Task: estimate the r²SCAN+U and HSE06 result for CaFeGe2O6 (C2/c).
Answer: static k value 10.5

Q: What does r²SCAN+U give for F6 Mn4 O1 (P42/nmc) (remark: without LO-TO splitting)?
A: The highest-frequency Γ mode without LO–TO splitting is 508 cm⁻¹.